{"compound": "Zn3CaTe4", "space_group": "I-42m, tetragonal", "method": "HSE06 with spin-orbit coupling", "linear coefficient of the conduction edge's spin splitting in HSE06 [eV Å]": 0.08, "share of Rashba's pattern in the conduction edge's spins in HSE06 [%]": 0.00, "share of the conduction edge's spins on one axis in HSE06 [%]": 50, "overall share of the conduction edge's spins on one axis in HSE06 [%]": 50, "valley splitting of the valence edge in HSE06 [meV]": 0.000, "excess of the least direct gap over the band gap with spin-orbit coupling in HSE06 [eV]": 0.00}
{"compound": "Ga3AsTe2Se", "space_group": "Cm, monoclinic", "method": "HSE06 with spin-orbit coupling", "linear coefficient of the conduction edge's spin splitting in HSE06 [eV Å]": 0.849, "overall share of the conduction edge's spins on one axis in HSE06 [%]": 54, "excess of the least direct gap over the band gap with spin-orbit coupling in HSE06 [eV]": 0.00, "overall share of the valence edge's spins on one axis in HSE06 [%]": 91, "valley splitting of the valence edge in HSE06 [meV]": 0.000, "share of Rashba's pattern in the conduction edge's spins in HSE06 [%]": 100}